Simulation summary

| formula | case | functional | remark | quadrupole coupling C_Q of ¹⁷O [MHz] | field-gradient asymmetry η |
|---|---|---|---|---|---|
| amorphous InGaZnO4 | O atom (bonded to 1 Ga and 3 Zn; to 1 Ga and 2 Zn without the defect; 3.09 Å from the defect) at an O vacancy holding two H (charge 0; as two H on metals; the missing O was bonded to 2 Ga and 1 Zn; nearest metals Ga at 1.9 Å, Zn at 2.1 Å, Ga at 2.5 Å, Ga at 3.1 Å and Zn at 3.4 Å) | r²SCAN | such values missed their lab check; a learned potential made the glass | 3.36 | 0.61 |